Computed values

We ran DFT (PBEsol) on orthorhombic CuGeO3 [Pmma] (remark: not the ground state) and found that its maximum local spin moment is 0.000 Bohr magnetons.
When the Sn5SSe4(100) surface [C2/m] (6.0 Å thick film) is calculated with hybrid DFT (HSE06), the ionisation energy is 5.13 eV.